DFT results

Task: estimate the DFT-LDA result for CsCuZrS3 in Cmcm.
Answer: volume per atom 22.2 Å^3/atom

Task: estimate the rVV10 result for Ge1 Ru2 Ti1 in Fm-3m.
Answer: volume per atom 14.3 Å^3/atom